Simulation summary

At the harmonic free energies on RPBE//rev-vdW-DF2 level, atomic O adlayer on Ir(100) (in-plane cell area 1.19 nm²) (remark: rough, and ignores reactions) shows an equilibrium coverage (200 °C, under 10 Pa of O2) of 13.4 per nm², an equilibrium coverage (300 °C, under 10 Pa of O2) of 13.4 per nm² and an equilibrium coverage (400 °C, under 10 Pa of O2) of 7.6 per nm².